Calculated properties

When Bi on Y's site in cubic Y2O3 in Ia-3 (charge -3, spin 1/2, on the Y site with 6 O at a mean 2.28 Å, about C1 symmetry, nucleus: Y with 6 O at 2.13 to 2.48 Å, 3.28 Å from the atom with the most spin) is calculated with HSE (remark: this charge is never the stable one; the isotropic part lacks core polarization), the smallest-magnitude principal value of the ⁸⁹Y hyperfine tensor is -12.4 MHz, the ⁸⁹Y hyperfine A-tensor eigenvalue of second-largest magnitude is -12.9 MHz and the largest-magnitude principal value of the ⁸⁹Y hyperfine tensor is -19.2 MHz.